Calculated properties

Crystal, Symmetry, Theory, Density of states at the Fermi energy [per eV per atom]
V5Mo2Cr2, "P-1, No. 2", r²SCAN, 1.05
Sr2Ag4GaAl3, "P-4m2, No. 115", r²SCAN, 0.47